First-principles data

According to PBEsol on HSE06 geometries, the In_{Ga}–Cd_{Ga} complex in wurtzite GaN (charge +1, spin 1, about C1 symmetry, nucleus: Ga with 4 N at 1.93 to 1.96 Å, 1.96 Å from the atom with the most spin) (remark: the isotropic part lacks core polarization) has an isotropic hyperfine parameter a(⁶⁹Ga) of -23.3 MHz and an anisotropic part (A∥ − a_iso)/2 of the ⁶⁹Ga hyperfine interaction of 0.97 MHz.
At the DD-PBE0 on HSE06 geometries level, the S_{O}–Li_{Ga} complex in monoclinic Ga2O3 (charge -1, spin 1/2, on the Ga site with 4 O at a mean 1.84 Å and the O site with 3 Ga at a mean 1.91 Å, about Cs symmetry, nucleus: Ga with 4 O at 1.83 to 1.87 Å, 3.29 Å from the atom with the most spin, mean of 2 alike) (remark: this charge is never the stable one; the isotropic part lacks core polarization) shows an isotropic hyperfine parameter a(⁶⁹Ga) of -11.7 MHz and an anisotropic part (A∥ − a_iso)/2 of the ⁶⁹Ga hyperfine interaction of 0.31 MHz.
According to hybrid DFT (HSE06), interstitial Ti in zinc-blende GaAs (F-43m) (charge +1, spin 3/2, about Td symmetry, nucleus: Ga with 4 As at 2.39 to 2.53 Å and 1 Ti at 2.63 Å, 2.63 Å from the atom with the most spin, mean of 4 alike) (remark: the isotropic part lacks core polarization) has an isotropic hyperfine parameter a(⁶⁹Ga) of -2.21 MHz and an anisotropic part (A∥ − a_iso)/2 of the ⁶⁹Ga hyperfine interaction of 4.60 MHz.